Task: estimate the r2SCAN with HSE06 band edges result for crystalline WC on amorphous HfSiO4 with 7 O/nm² between them (remark: a learned potential made the glass; doubtful).
Answer: hole injection barrier 4.119 eV

Task: estimate the r2SCAN with HSE06 band edges result for a film of crystalline titanium nitride on amorphous alumina, with 2 interfacial O atoms per nm² (remark: a learned potential made the glass; doubtful).
Answer: hole injection barrier 3.692 eV

Task: estimate the r2SCAN with hybrid band edges result for amorphous Ga0.6Er0.4O1.09N0.27 on 4H-SiC (remark: a learned potential made the glass; 4f levels left out).
Answer: ΔEv (barrier for holes from 4H-SiC into Ga0.6Er0.4O1.09N0.27) 1.75 eV

Q: What does r2SCAN with HSE06 band edges give for a film of crystalline PdTa on amorphous alumina, with 7 interfacial O atoms per nm² (remark: a learned potential made the glass; doubtful)?
A: The hole injection barrier is 3.379 eV.

Task: estimate the r2SCAN with HSE06 band edges result for a film of Sr3Ba on amorphous hafnium silicate (remark: a learned potential made the glass; doubtful).
Answer: hole injection barrier 5.19 eV

Task: estimate the r2SCAN with hybrid band edges result for the amorphous Be0.8Al0.2O1.1/4H-SiC heterojunction (remark: a learned potential made the glass).
Answer: ΔEv (barrier for holes from 4H-SiC into Be0.8Al0.2O1.1) 3.061 eV

Task: estimate the r2SCAN with HSE06 band edges result for crystalline W3AlC4 on amorphous HfO2 with 7 O/nm² between them (remark: a learned potential made the glass; doubtful).
Answer: hole injection barrier 3.852 eV

Task: estimate the r2SCAN with HSE06 band edges result for a film of Fe3Hf on amorphous zirconia (remark: a learned potential made the glass; doubtful).
Answer: hole injection barrier 4.027 eV

Task: estimate the r2SCAN with HSE06 band edges result for a film of Pb3Cu on amorphous zirconia (remark: a learned potential made the glass; doubtful).
Answer: hole injection barrier 3.678 eV

Q: What does r2SCAN with hybrid band edges give for the amorphous Al0.7Zr0.3O1.41N0.16/gallium nitride heterojunction (remark: a learned potential made the glass)?
A: The ΔEv (barrier for holes from GaN into Al0.7Zr0.3O1.41N0.16) is 0.748 eV.

Task: estimate the r2SCAN with HSE06 band edges result for Ti3Be on amorphous ZrO2 (remark: a learned potential made the glass; doubtful).
Answer: hole injection barrier 4.141 eV

Q: What does r2SCAN with HSE06 band edges give for a film of Re3Pd on amorphous hafnium oxide (remark: a learned potential made the glass; doubtful)?
A: The hole injection barrier is 3.541 eV.

Task: estimate the r2SCAN with HSE06 band edges result for HfSr on amorphous Al2O3 (remark: a learned potential made the glass; doubtful).
Answer: hole injection barrier 5.097 eV

Task: estimate the r2SCAN with hybrid band edges result for the amorphous In0.5Y0.5O1.29N0.14/gallium nitride heterojunction (remark: a learned potential made the glass).
Answer: ΔEv (barrier for holes from GaN into In0.5Y0.5O1.29N0.14) 0.731 eV

Q: What does r2SCAN with HSE06 band edges give for BaCr on amorphous ZrO2 (remark: a learned potential made the glass; doubtful)?
A: The hole injection barrier is 4.344 eV.

Task: estimate the r2SCAN with hybrid band edges result for amorphous Al0.9La0.1O1.5 on GaN (remark: a learned potential made the glass).
Answer: ΔEv (barrier for holes from GaN into Al0.9La0.1O1.5) 1.343 eV

Q: What does r2SCAN with HSE06 band edges give for a film of CdIr on amorphous zirconia (remark: a learned potential made the glass; doubtful)?
A: The hole injection barrier is 3.956 eV.

Q: What does r2SCAN with hybrid band edges give for amorphous Al0.8Ca0.2O1.4 on GaN (remark: a learned potential made the glass)?
A: The ΔEv (barrier for holes from GaN into Al0.8Ca0.2O1.4) is 1.292 eV.

Q: What does r2SCAN with hybrid band edges give for the amorphous Al0.8La0.2O1.5/gallium nitride heterojunction (remark: a learned potential made the glass)?
A: The ΔEv (barrier for holes from GaN into Al0.8La0.2O1.5) is 1.233 eV.

Q: What does r2SCAN with HSE06 band edges give for La3Ru on amorphous Al2O3 (remark: a learned potential made the glass; doubtful)?
A: The hole injection barrier is 4.964 eV.

Q: What does r2SCAN with hybrid band edges give for amorphous In0.6Zn0.4O1.3 on GaN (remark: a learned potential made the glass)?
A: The ΔEv (barrier for holes from GaN into In0.6Zn0.4O1.3) is 0.678 eV.

Q: What does r2SCAN with hybrid band edges give for amorphous Zr0.7Er0.3O1.85 on 4H-SiC (remark: a learned potential made the glass; 4f levels left out)?
A: The ΔEv (barrier for holes from 4H-SiC into Zr0.7Er0.3O1.85) is 2.204 eV.

Q: What does r2SCAN with hybrid band edges give for the amorphous holmium oxide/4H-SiC heterojunction (remark: a learned potential made the glass; 4f levels left out)?
A: The ΔEv (barrier for holes from 4H-SiC into Ho2O3) is 2.598 eV.

Task: estimate the r2SCAN with HSE06 band edges result for a film of crystalline Rh3Ir on amorphous alumina, with 7 interfacial O atoms per nm² (remark: a learned potential made the glass; doubtful).
Answer: hole injection barrier 1.997 eV